| formula | space group | case | theory | remark | E_vac − E_VBM [eV] |
|---|---|---|---|---|---|
| Ruddlesden-Popper Sr3Fe2O6(001) | I4/mmm, no. 139 | - | r²SCAN | - | 3.69 |
| Ca1 Se4 Tm2(111) | P2/m, no. 10 | - | r²SCAN | 4f levels left out | 5.54 |
| dolomite-type MgSn(BO3)2(10-14) | - | - | r2SCAN+rVV10 | - | 7.16 |
| As1 Hg1 Li1 O4(001) | Cmcm, no. 63 | - | r²SCAN | - | 6.83 |
| Rb1 S2 Y1(10-14) | R-3m, no. 166 | - | r²SCAN | - | 4.76 |
| triclinic zinc molybdate(01-1) | - | - | r²SCAN | - | 7.51 |
| brannerite-type zinc metavanadate(201) | - | - | r2SCAN+rVV10 | - | 8.45 |
| NaGaGe2O6 clinopyroxene(110) | - | - | r2SCAN+rVV10 | - | 8.01 |
| CuGeAsTe | Pca21 | (010) surface | r²SCAN | - | 4.47 |
| As4 Te4(021) | P21/c, no. 14 | - | r2SCAN+rVV10 | - | 4.82 |
| Cl1 Gd1 Mo1 O4(001) | C2/m, no. 12 | - | r²SCAN | - | 8.57 |
| Ge1 K2 Te4(100) | P21/c, no. 14 | - | r2SCAN+rVV10 | - | 4.74 |
| jacobsite (manganese ferrite) | - | (100) surface plane | r2SCAN+U | - | 5.17 |
| CuCrTeO6 | Pc | (010) surface | r2SCAN+U | - | 6.90 |
| Ba1 La1 Mg1 O6 Ru1(100) | I-4, no. 82 | - | r²SCAN | - | 5.52 |
| HoCuS2 | Pnma | (101) surface | r²SCAN | 4f levels left out | 5.04 |
| Mn2Ga2S5 | P-3m1 | (0001) surface | r2SCAN+U+rVV10 | - | 5.02 |
| Ca5 Sb2 Te2(100) | Cmce, no. 64 | - | r2SCAN+rVV10 | - | 3.85 |
| Hg1 O4 Y2(001) | C2/m, no. 12 | - | r²SCAN | - | 6.37 |
| Ag4 Al1 In3 O32 Se8(20-1) | C2/m, no. 12 | - | r²SCAN | - | 6.15 |
| La1 O9 Ta3(10-1) | P21/m, no. 11 | - | r²SCAN | - | 6.99 |
| O6 Sc2 W1(110) | P42/mnm, no. 136 | - | r²SCAN | - | 7.37 |
| NaAl5Ti2O12 | Pbam | (010) surface | r²SCAN | - | 5.84 |
| DyRhO3 | Pnma | (121) surface | r²SCAN | 4f levels left out | 5.14 |